Computed values

Within B3LYP-D4/C-PCM, the fourth transition state in the aqueous cleavage of the Si-O bond of Si(OH)2F-OH by water (3 further explicit waters, in pure water, associative path; at this point: Si-O breaks) is found to have a Si(central)–O(leaving) bond length of 2.291 Å and a magnitude of the unstable-mode frequency of 135 cm^-1.

Within B3LYP-D4/C-PCM, the third transition state in the aqueous cleavage of the Si-O bond of Si(OH)3-OGe(OH)3 (a cluster model of SiGe's oxide) by HF with HCl (3 further explicit waters, etchant at 1 mol/L, its parts already together, associative path; at this point: Si-O breaks) is found to have a Si(central)–O(leaving) bond length of 2.271 Å and a magnitude of the unstable-mode frequency of 141 cm^-1.

the second transition state in the aqueous cleavage of the Si-O bond of Si(OH)3-OB(OH)3⁻ (a cluster model of borosilicate glass) by OH⁻ with N(CH3)4⁺ (3 further explicit waters, etchant at 1 mol/L, its parts already together, associative path; at this point: Si-O breaks and H transfer) was studied in B3LYP-D4/C-PCM, where its Si(central)–O(leaving) bond length equals 1.901 Å and its magnitude of the unstable-mode frequency equals 610 cm^-1.

Within B3LYP-D4/C-PCM, the second saddle point on the path by which F⁻ cleaves the Si–O bond of the SiO2 model compound Si(OSiH3)F2-OSiH3 in water (6 further explicit waters, etchant at 1 mol/L, associative path; at this point: Si-O forms) is found to have a Si(central)–O(leaving) bond length of 1.655 Å, a magnitude of the unstable-mode frequency of 53 cm^-1, an interatomic distance r(Si-O) for the developing bond of 2.869 Å and an angle between the incoming and leaving groups at the reaction center of 177 degrees.

Within B3LYP-D4/C-PCM, the first transition state in the aqueous cleavage of the Si-O bond of Si(OSiH3)(CH3)2-OSiH3 (a cluster model of a low-k organosilicate) by HF2⁻ with NH4⁺ (3 further explicit waters, etchant at 1 mol/L, its parts already together, associative path; at this point: Si-F forms and H transfer) is found to have a Si(central)–O(leaving) bond length of 1.691 Å, a magnitude of the unstable-mode frequency of 86 cm^-1, an interatomic distance r(Si-F) for the developing bond of 2.195 Å and an angle between the incoming and leaving groups at the reaction center of 81 degrees.

the first intermediate on the O–O-bond-retaining H2O2 route for aqueous cleavage of the Si–O bond of SiF3–OSiH3 (cluster model of SiO2) (3 further explicit waters, etchant at 1 mol/L, associative path; at this point: adduct) was studied in B3LYP-D4/C-PCM, where its Si(central)–O(leaving) bond length equals 1.640 Å.

the intermediate in the aqueous cleavage of the Si-O bond of Si(OSiH3)2(NH2)-OSiH3 (a cluster model of silicon oxynitride) by H3PO4 (3 further explicit waters, etchant at 1 mol/L, associative path; at this point: adduct) was studied in B3LYP-D4/C-PCM, where its Si(central)–O(leaving) bond length equals 1.650 Å.

Within B3LYP-D4/C-PCM, the first intermediate in the aqueous cleavage of the Si-O bond of SiF3-OTi(OH)3 (a cluster model of a silicate of Ti) by water (3 further explicit waters, in pure water, associative path; at this point: adduct) is found to have a Si(central)–O(leaving) bond length of 1.654 Å.

Within B3LYP-D4/C-PCM, transition state 3 in the aqueous-phase Si–O scission of the SiO2 model cluster Si(OH)F2-OSiH3 by H3PO4 (2 further explicit waters, etchant at 1 mol/L, associative path; at this point: Si-O breaks) is found to have a Si(central)–O(leaving) bond length of 2.103 Å and a magnitude of the unstable-mode frequency of 40 cm^-1.

Within B3LYP-D4/C-PCM, the intermediate in the aqueous cleavage of the Si-O bond of SiH(GeH3)2-OH (a cluster model of SiGe) by acid hydrolysis with H3O⁺ (3 further explicit waters, etchant at 1 mol/L, associative path; at this point: adduct) is found to have a Si(central)–O(leaving) bond length of 1.879 Å.

Within B3LYP-D4/C-PCM, the second intermediate in the aqueous cleavage of the Si-O bond of Si(NH2)(OH)2-OSiH3 (a cluster model of silicon oxynitride) by HF with HCl (3 further explicit waters, etchant at 1 mol/L, its parts already together, associative path; at this point: adduct) is found to have a Si(central)–O(leaving) bond length of 1.861 Å, a Si–F bond distance (new bond) of 1.634 Å and an angle of the new bond relative to the bond to the leaving group of 87 degrees.

The Si-O complex (substitutional Si and off-center substitutional O on two Ir sites) in Ir [Fm-3m] (108 atoms in the defect-free supercell) was studied in r²SCAN, where its pair separation r(Si–O) for the most stable structure identified equals 1.70 Å.

the intermediate species in Si–O bond rupture via F⁻ attack on Si(OH)2F-OSiH3 (a molecular model of SiO2) in aqueous medium (6 further explicit waters, etchant at 1 mol/L, associative path; at this point: adduct) was studied in B3LYP-D4/C-PCM, where its Si(central)–O(leaving) bond length equals 1.670 Å.

the intermediate in the aqueous cleavage of the Si-O bond of Si(CH3)(OH)2-OSi(OH)3 (a cluster model of a low-k organosilicate) by F⁻ with NH4⁺ (3 further explicit waters, etchant at 1 mol/L, its parts already together, associative path; at this point: adduct) was studied in B3LYP-D4/C-PCM, where its Si(central)–O(leaving) bond length equals 1.733 Å, its Si–F bond distance (new bond) equals 1.792 Å and its angle of the new bond relative to the bond to the leaving group equals 174 degrees.

the first intermediate in the aqueous cleavage of the Si-O bond of Si(OH)3-OSi(CH3)3 (a cluster model of a silylated oxide or low-k film) by HF with H3O⁺ (3 further explicit waters, etchant at 1 mol/L, its parts already together, associative path; at this point: adduct) was studied in B3LYP-D4/C-PCM, where its Si(central)–O(leaving) bond length equals 1.661 Å, its Si–F bond distance (new bond) equals 1.690 Å and its angle of the new bond relative to the bond to the leaving group equals 95 degrees.

Within ωB97X-D3(BJ), the homogeneous gas-phase protolytic reaction between SiH(CH3)3 and CH3CH2OH producing SiH(CH3)2(OCH2CH3) and CH4 is found to have a length of the newly formed Si–O bond in the first product of 1.65 Å, a Si–O Mayer bond order in the first product (new bond) of 1.12, a Hirshfeld charge q(Si) in the first product of 0.41 e, a r(H–C) for the bond formed in the second product of 1.10 Å and a H–C Mayer bond order in the second product (new bond) of 1.00.

Within B3LYP-D4/C-PCM, transition state 2 of the aqueous-phase Si(OH)3-OSi(OH)3 + HF reaction (Si–O scission, cluster model of SiO2) (1 further explicit water, etchant at 1 mol/L, associative path; at this point: H transfer) is found to have a Si(central)–O(leaving) bond length of 1.721 Å and a magnitude of the unstable-mode frequency of 257 cm^-1.

Within B3LYP-D4/C-PCM, the intermediate in the aqueous cleavage of the Si-O bond of Si(OH)3-OSiH3 (a cluster model of SiO2) by acid hydrolysis with H3O⁺ (6 further explicit waters, etchant at 1 mol/L, associative path; at this point: adduct) is found to have a Si(central)–O(leaving) bond length of 1.709 Å.

Within B3LYP-D4/C-PCM, the intermediate in the aqueous cleavage of the Si-O bond of Si(OH)2-O in the ring Si(OH)2O(SiH2O)2 (a cluster model of strained SiO2) by HO2⁻ (keeping its O-O bond) (3 further explicit waters, etchant at 1 mol/L, associative path; at this point: adduct) is found to have a Si(central)–O(leaving) bond length of 1.757 Å.

the first transition state in the aqueous cleavage of the Si-O bond of Si(CF3)(OH)2-OSiH3 (a cluster model of a low-k film or a silane's monolayer) by F⁻ (3 further explicit waters, etchant at 1 mol/L, associative path; at this point: Si-F forms) was studied in B3LYP-D4/C-PCM, where its Si(central)–O(leaving) bond length equals 1.631 Å, its magnitude of the unstable-mode frequency equals 120 cm^-1, its interatomic distance r(Si-F) for the developing bond equals 2.412 Å and its angle between the incoming and leaving groups at the reaction center equals 78 degrees.

the intermediate in the aqueous cleavage of the Si-O bond of Si(CH3)(OH)2-OSi(OH)3 (a cluster model of a low-k organosilicate) by HF with H3PO4 (3 further explicit waters, etchant at 1 mol/L, its parts already together, associative path; at this point: adduct) was studied in B3LYP-D4/C-PCM, where its Si(central)–O(leaving) bond length equals 1.812 Å, its Si–F bond distance (new bond) equals 1.754 Å and its angle of the new bond relative to the bond to the leaving group equals 173 degrees.

Within B3LYP-D4/C-PCM, the intermediate in the aqueous cleavage of the Si-O bond of Si(OH)3-OSi(NH2)3 (a cluster model of silicon oxynitride) by F⁻ (3 further explicit waters, etchant at 1 mol/L, associative path; at this point: adduct) is found to have a Si(central)–O(leaving) bond length of 1.712 Å, a Si–F bond distance (new bond) of 1.768 Å and an angle of the new bond relative to the bond to the leaving group of 177 degrees.

transition state 2 of the aqueous-phase Si(OH)2F-OSiH3 + HF reaction (Si–O scission, cluster model of SiO2) (4 further explicit waters, etchant at 1 mol/L, associative path; at this point: H transfer) was studied in B3LYP-D4/C-PCM, where its Si(central)–O(leaving) bond length equals 1.841 Å and its magnitude of the unstable-mode frequency equals 505 cm^-1.

Within B3LYP-D4/C-PCM, the third intermediate in the aqueous cleavage of the Si-O bond of Si-OH at a corner of the cage Si4O6, whose other corners bear H (a cluster model of SiO2) by water (helped by H3PO4) (3 further explicit waters, etchant at 1 mol/L, associative path; at this point: adduct) is found to have a Si(central)–O(leaving) bond length of 1.858 Å.

Within B3LYP-D4/C-PCM, the third transition state in the aqueous cleavage of the Si-O bond of SiF3-OGa(OH)2(H2O) (a cluster model of a silicate of Ga) by water (helped by H3PO4) (3 further explicit waters, etchant at 1 mol/L, associative path; at this point: Si-O breaks and H transfer) (remark: the vibrations don't confirm a saddle) is found to have a Si(central)–O(leaving) bond length of 2.345 Å and a magnitude of the unstable-mode frequency of 24 cm^-1.

the first transition state in the aqueous cleavage of the Si-O bond of Si(OH)3-OH by acid hydrolysis with H3O⁺ (no further explicit waters, etchant at 1 mol/L, associative path; at this point: Si-O forms) was studied in B3LYP-D4/C-PCM, where its Si(central)–O(leaving) bond length equals 1.755 Å, its magnitude of the unstable-mode frequency equals 68 cm^-1, its interatomic distance r(Si-O) for the developing bond equals 2.926 Å and its angle between the incoming and leaving groups at the reaction center equals 162 degrees.

Within B3LYP-D4/C-PCM, the second intermediate formed when HF2⁻ with NH4⁺ cleaves the Si–O bond of the SiO2 cluster model Si(OSiH3)(OH)F–OSiH3 in water (3 further explicit waters, etchant at 1 mol/L, its parts already together, associative path; at this point: adduct) is found to have a Si(central)–O(leaving) bond length of 1.881 Å.

Within B3LYP-D4/C-PCM, the third transition state in the aqueous cleavage of the Si-O bond of SiF3-OSiH3 (a cluster model of SiO2) by acetic acid (3 further explicit waters, etchant at 1 mol/L, associative path; at this point: 2 H transfers) is found to have a Si(central)–O(leaving) bond length of 1.798 Å and a magnitude of the unstable-mode frequency of 517 cm^-1.

Within B3LYP-D4/C-PCM, the intermediate formed during Si–O scission of Si(OH)2F-OSi(OH)3 (SiO2 model cluster) by HF2⁻ in water (2 further explicit waters, etchant at 1 mol/L, associative path; at this point: adduct) is found to have a Si(central)–O(leaving) bond length of 1.656 Å.

Within B3LYP-D4/C-PCM, transition state 2 of the Si(OH)3-OSiH3 + HF2⁻ reaction in aqueous solution (Si–O scission, cluster model of SiO2) (6 further explicit waters, etchant at 1 mol/L, associative path; at this point: Si-O breaks and H transfer) is found to have a Si(central)–O(leaving) bond length of 1.981 Å and a magnitude of the unstable-mode frequency of 80 cm^-1.

the third intermediate in the aqueous cleavage of the Si-O bond of SiF-O at a corner of the prism Si6O9, on the edge between its two triangles, whose other corners bear H (a cluster model of SiO2) by HF (3 further explicit waters, etchant at 1 mol/L, associative path; at this point: adduct) was studied in B3LYP-D4/C-PCM, where its Si(central)–O(leaving) bond length equals 2.015 Å.

the homogeneous gas-phase protolytic reaction between SiH2Cl2 and CH3CH2OH producing SiH2ClOCH2CH3 and HCl was studied in ωB97X-D3(BJ), where its length of the newly formed Si–O bond in the first product equals 1.63 Å, its Si–O Mayer bond order in the first product (new bond) equals 1.20, its Hirshfeld charge q(Si) in the first product equals 0.40 e, its r(H–Cl) for the bond formed in the second product equals 1.28 Å and its H–Cl Mayer bond order in the second product (new bond) equals 0.99.